First-principles data

RPBE ΔSCF on r2SCAN+rVV10 geometries run on clean W(110) surface, Mo atom (in Cl2MoO; bonded to O and 2 Cl, and to 2 W of the surface) of the adsorbed product of the step MoO2Cl2 → MoOCl2* + O*, areal coverage of 0.88 per square nanometer (remark: not checked against measurements; the product may have lower forms; less sure for a transition metal in a compound) finished: core-level Mo 3d5/2 binding-energy shift (relative to Mo bonded to 2 O and 2 Cl in gaseous MoO2Cl2, after adding the adsorbate-free surface's work function) = -6.55 eV
RPBE on rescaled r2SCAN geometries run on nickel monoaluminide (space group Pm-3m, No. 221), freestanding 0.61 nm thick membrane with (110) surface orientation, made, 3 layers of atoms, upper face decorated with ordered hydrogen adatoms (8.6 nm⁻²), J ∥ [1-10], T = 300 K (remark: not checked against measurements) finished: ballistic conductance per width (Fermi level shifted by -0.2 eV) = 5.35 G₀/nm, ballistic conductance per width (Fermi level shifted by -0.1 eV) = 5.96 G₀/nm, ballistic conductance per width (Fermi level shifted by +0.1 eV) = 6.39 G₀/nm, ballistic conductance per width (Fermi level shifted by +0.2 eV) = 5.94 G₀/nm
DFT (r2SCAN) run on a-InGaZnO4 (cooling rate 3 K/ps), O atom (bonded to 1 In, 1 Ga and 2 Zn; 2.98 Å from the defect) at interstitial H (charge -1; as a hydroxyl; nearest metals Zn at 2.5 Å, Zn at 2.6 Å, Ga at 2.7 Å, Zn at 2.8 Å and Ga at 3.2 Å) (remark: such values missed their lab check; a learned potential made the glass; metals trap two of the electrons, and in HSE06 such forms are almost never as stable as charge +1; includes a lasting rearrangement of the glass) finished: quadrupole coupling C_Q of ¹⁷O = -2.87 MHz, field-gradient asymmetry η = 0.42
PBE0-D3(BJ) run on gaseous Zn(C2H5)F finished: Zn-C distance (centre to ligand) = 1.913 Å, Zn-F distance (centre to ligand) = 1.744 Å, intrinsic atomic orbital charge on the central Zn = 1.29 e, Bader charge on the central Zn = 1.02 e
r2SCAN+rVV10 run on vacancy-compensated Mg-doped ZrO2 (monoclinic, P21/c) with 6.25% Mg on cation sites and 3.12% vacancies on O sites, epitaxial constraint: polar phase (111), biaxial strain +2%, orientation of lowest energy for this phase, 1 SQS, Zr30Mg2O62 (remark: not checked against measurements) finished: mean static permittivity (at fixed strain) = 20.9, static permittivity normal to the film (at fixed strain, with its long axis at about 55° to the film's normal, its twofold axis at about 55° to the film's normal and the normal within its obtuse angle) = 20.4, mean optical permittivity = 4.87, lowest principal static permittivity (at fixed strain) = 18.2, middle principal static permittivity (at fixed strain) = 21.3, highest principal static permittivity (at fixed strain) = 23.3
rev-vdW-DF2 on r2SCAN+rVV10 geometries run on one rhodium atom on an unsupported 1T-phase PtSe2 monolayer with one selenium vacancy on the upper side (remark: the same calculation in r2SCAN+rVV10 missed its lab check; a lower state that displaces an atom of the sheet isn't counted) finished: binding energy (at its deepest site, against the free atom, positive if bound) = 4.97 eV, energy relative to an adatom on the pristine sheet (at its deepest site) = -1.64 eV
harmonic transition-state theory on optB88-vdW//rev-vdW-DF2 run on loss of one H atom from adsorbed CH3 to the Mo(110) surface, leaving CH2* and H* (remark: the same calculation in rev-vdW-DF2 missed its lab check on barriers) finished: log10 of the forward rate constant in s⁻¹ (200 °C) = 7.1, log10 of the forward rate constant in s⁻¹ (300 °C) = 8.2, log10 of the forward rate constant in s⁻¹ (400 °C) = 8.9, log10 of the backward rate constant in s⁻¹ (300 °C, per site at unit coverages) = 4.6
DFT (r2SCAN) run on amorphous In-Ga-Zn oxide (In:Ga:Zn = 1:3:2), 12 In atoms, defect-free, quenched sample 4 (remark: not checked against measurements; a learned potential made the glass) finished: mean initial-state In 1s binding-energy shift (of the 7 bonded to 5 O, relative to the mean of all) = 0.01 eV, mean initial-state In 1s binding-energy shift (of the 5 bonded to 6 O, relative to the mean of all) = -0.01 eV
scalar-relativistic ωB97M-V run on gallium–xenon neutral-atom pair in isolation, most stable electronic state found, E = 0 for the dissociated atoms (remark: not checked against measurements) finished: interaction energy (0.3 Å apart) = 9959.7 eV, interaction energy (0.35 Å apart) = 6729.2 eV, interaction energy (0.4 Å apart) = 4734.9 eV, interaction energy (0.45 Å apart) = 3332.3 eV, interaction energy (0.5 Å apart) = 2398.7 eV, interaction energy (0.6 Å apart) = 1344.7 eV
DFT (r2SCAN) run on oxygen-vacancy–sulfur complex near the interface of an amorphous Al2O3 film on amorphous InGa3Zn2O8, depth in a-Al2O3 = 0.7 Å, relative to interface 1 (remark: one site in one model; a lower structure may be missing; includes a wider rearrangement of the stack; an unsure charge correction; its depth differs with its charge; not checked against measurements) finished: binding energy (positive if bound) relative to a free S atom (charge +2 before and after) = 3.06 eV, binding energy (positive if bound) relative to a free S atom (Fermi level at the VBM of amorphous InGa3Zn2O8) = 3.46 eV, binding energy (positive if bound) relative to a free S atom (Fermi level at mid-gap of amorphous InGa3Zn2O8) = 3.06 eV, binding energy (positive if bound) relative to a free S atom (Fermi level at the CBM of amorphous InGa3Zn2O8) = 3.06 eV
DFT (r2SCAN) run on wurtzite GaN with Gd on 4.17% of the cation sites, stress-free, one quasi-random Ga46Gd2N48 cell (remark: not checked against measurements) finished: static permittivity perpendicular to c (at fixed strain) = 9.96, static permittivity along c (at fixed strain) = 11.08
ωB97X-D3(BJ) run on the gas-phase abstraction ZnCl2 + SiH3 → ZnCl + SiH3Cl finished: reaction entropy at 298 K and 1 bar = 3.9 J/(mol K), zero-point contribution to the reaction enthalpy = 9.1 kJ/mol